First-principles data

Calculations on P replacing Si in wurtz-stannite Cu2MgSiSe4 with DFT-HSE06 yield a ZPL position for hole capture by a center of charge 0 of 1.16 eV, a relaxation energy E_rel (hole capture, initial charge 0) of 0.35 eV, a mean phonon energy of the q → q + 1 hole-capture transition with q = 0 of 25 meV, a S (Huang–Rhys, lower bound) for h⁺ capture at q = 0 of 14.2, a ΔEb (classical, nonradiative hole capture, q = 0) of 0.48 eV and an emission peak energy for radiative hole capture in charge state 0 of 0.81 eV.
With r2SCAN with HSE06 band edges, we obtain for Ni replacing Ba in tetragonal perovskite BaTiO3 (remark: further charges may be stable; By its imaginary polar vibration the perfect crystal would distort at 0 K, and these numbers are for the undistorted form) a luminescence band width at 300 K for capture of an electron by the defect with charge +1 of 0.59 eV.
Calculations on a random alloy of Gd0.125Y0.875TaO4 (space group C2/c, monoclinic) with DFT-r2SCAN yield a mean magnitude of ms(Gd) inside atomic spheres of 6.87 μB.
With DFT-r2SCAN, we obtain for the tetragonal BaZrO3(100) surface (space group I4/mcm, tetragonal) (terminated by O over BaZrO, from the bulk band edges) an EA of 2.5 eV.
With DFT-r2SCAN, we obtain for the triclinic PtSi3P2(20-3) surface (space group P1, triclinic) (terminated by PtSi1.5P (out of PtSi2P) over SiP) a work function of 4.8 eV.
Calculations on the monoclinic FeNbO4(010) surface (space group C2/m, monoclinic) (terminated by FeNbO4 over FeNbO4, from the bulk band edges) with DFT-HSE06 yield an E_vac − E_VBM of 7.8 eV.
With DFT-r2SCAN, we obtain for the hexagonal SrPt5(10-11) surface (space group P6/mmm, hexagonal) (terminated by half a layer of Pt over Pt and SrPt2) a displacement of surface platinum atoms away from the middle of the slab of -0.16 angstrom.
With DFT-r2SCAN, we obtain for the monoclinic Sr2YRhO6(10-1) surface (space group P21/c, monoclinic) (terminated by O over O and O) a sphere-integrated magnetisation of the outermost rhodium atoms of 0.83 μB.
With r2SCAN with HSE06 band edges, we obtain for Si replacing N in cubic K3P6N11 (space group P4132, cubic) (12d: 0.12, 0.2, 0.45) a double donor level (+/2+) above Ev of 0.27 eV, a double donor level (+/2+) below Ec of 5.12 eV, a donor level (0/+) above Ev of 1.07 eV, a donor level (0/+) below Ec of 4.32 eV, an acceptor level (−/0) above Ev of 2.81 eV and an acceptor level (−/0) below Ec of 2.59 eV.
With DFT-r2SCAN, we obtain for a neutral Ru vacancy in Ruddlesden–Popper Sr3Ru2O7 (space group I4/mmm, tetragonal) (in the ruthenium-rich limit) a defect formation enthalpy ΔHf of 1.4 eV.
With r2SCAN+U, we obtain for the (001) surface of Rh2O3(II)-type Fe2O3 (space group Pbcn) (ending in half a plane of O over O and Fe) a surface energy γ of 1.5 J/m^2. Experiment gives Fe2O3 (R-3c) a mean surface energy of 1.357 J/m².
Calculations on interstitial H in CdP2 (space group Pna21) (in the growth that favours it most) with r2SCAN with HSE06 band edges yield an E_f(q = +1, EF = E_VBM) of 0.41 eV, an E_f(q = 0, EF = E_VBM) of 2.25 eV and an E_f(q = -1, EF = E_VBM) of 3.19 eV.
With DFT-HSE06, we obtain for the (100) surface of C4H6HgN8 (space group I41/a) (ending in half a plane of N over CH, from the bulk band edges) an E_vac − E_VBM of 7.7 eV.
With DFT-r2SCAN, we obtain for a random alloy of CuRh2S2Se2 (space group Fd-3m, cubic) an energy of mixing of 8.7 meV per atom, a ΔH_mix/[x(1 − x)] of 0.061 eV per shared site, a crystallographic density Dx of 6.43 g/cm3 and a relative volume of mixing ΔV_mix/V_Vegard of -0.1 %.
With DFT-HSE06, we obtain for Al on Si's site in MgSiP2 (space group Pna21) (remark: further charges may be stable) a transition level (−/+) above Ev of 0.10 eV and a transition level (−/+) below Ec of 2.44 eV.
Calculations on the rhombohedral GeSb2Se4(0001) surface (space group R-3m, rhombohedral) (terminated by Se over Sb) with r2SCAN+rVV10 yield a cleavage energy of 19.9 meV Å⁻² and an average surface stress (fxx + fyy)/2 (positive in tension) of 0.1 N/m.